At the r²SCAN level, Sr<sub>5</sub>Al<sub>2</sub>Sn<sub>5</sub> (C2/m) shows a nearest-neighbour Al–Sn distance of 2.67 angstrom, a Sn–Sn nearest-neighbor distance of 3.29 angstrom, a nearest-neighbour Sr–Sn distance of 3.42 angstrom and a nearest-neighbour Sr–Al distance of 3.44 angstrom.
At the r²SCAN level, NbIr<sub>8</sub> (I4/mmm) shows a 450 nm reflectance of 69 %, a 550 nm reflectance of 65 %, a 633 nm reflectance of 66 % and a 650 nm reflectance of 66 %.
According to r²SCAN, LaEuPd<sub>4</sub>P<sub>4</sub> (P4/mmm) has a P–P nearest-neighbor distance of 2.21 angstrom, a nearest-neighbour Pd–P distance of 2.49 angstrom, a nearest-neighbour Eu–P distance of 3.17 angstrom and a nearest-neighbour La–P distance of 3.17 angstrom.
According to r²SCAN, Ta3V7Si6 (P-62m) has a N(E<sub>F</sub>) with SOC of 0.54 per eV per atom and an atomisation energy per atom including spin-orbit effects of 5.81 eV atom⁻¹.